First-principles data

Within DFT (r2SCAN), a free-standing [100] nanowire (d = 0.57 nm) of Au (gold) (Fm3̄m, cubic) (6-atom repeat unit) (remark: not checked against measurements; partly reconstructed from the ideal cut) is found to have an excess energy over the bulk crystal (0 K) of 0.911 eV/atom and an excess energy per nominal surface area (0 K) of 1.18 J/m².

the dissociation of YCl₂I into YCl₂ and I in the gas phase was studied in B2GP-PLYP-D3(BJ)//ωB97X-D3(BJ) (remark: not checked against measurements), where its bond dissociation energy at 0 K equals 3.87 eV.

Within r2SCAN+rVV10, a vacuum-separated Hf₀.₅Zr₀.₅O₂ (001) slab containing 5 cation planes and constructed from the antipolar orthorhombic structure (space group Pbca) (indices in the a, b, c = 10.0, 5.2, 5.1 Å setting, Hf/Zr alternating plane by plane, adsorbate-free) (remark: not checked against measurements; the k-mesh can miss a band edge) is found to have an ionisation energy (mean of both faces) of 7.06 eV, an electron affinity (mean of both faces) of 3.09 eV and a theoretical band gap (counting any surface states) of 3.97 eV.

O replacing N at the 180° (101̄0) DW in wurtzite-phase GaN (IDB*-type inversion domain wall (zigzag), defect in the +1 charge state, areal defect density 1/99 Å⁻², flat-wall migration) was studied in LDA on r2SCAN+rVV10 geometries (remark: not checked against measurements), where its barrier for the same area of wall without the defect equals 3.459 eV.